Task: estimate the hybrid DFT (HSE06) result for N(O)–V(O) in hexagonal lanthanum sesquioxide (P-3m1, #164) (charge 0, spin 1/2, on the O site with 6 La at a mean 2.73 Å and the O site with 4 La at a mean 2.39 Å, about Cs symmetry, nucleus: La with 6 O at 2.30 to 2.71 Å, 3.91 Å from the atom with the most spin, mean of 2 alike) (remark: the isotropic part lacks core polarization).
Answer: principal ¹³⁹La hyperfine value (smallest in size) 115 MHz, principal ¹³⁹La hyperfine value (middle in size) 116 MHz and principal ¹³⁹La hyperfine value (largest in size) 185 MHz